{"formula": "Cl6 Cs2 W1", "case": "(110)-oriented slab, about 7 Å thick, with I for the outermost Cl", "xc": "PBEsol", "work function [eV]": 4.31}
{"formula": "rhombohedral LaGaO3", "sg": "R-3c", "case": "(11-20) surface, 8.3 Å film", "xc": "revPBE+D3(BJ)", "conduction band minimum below the vacuum level [eV]": 3.05}
{"formula": "FePTe3", "case": "neutral P-on-Te antisite in a sheet, 30-atom cell, from the pure elements", "xc": "r²SCAN", "remark": "doubtful: it includes the strain energy of another functional's geometry", "defect formation energy [eV]": 0.38}
{"formula": "B1 In1 P2", "sg": "#160", "xc": "PBE", "DOS near E_F (about ±0.2 eV) [states/eV per atom]": 0.079}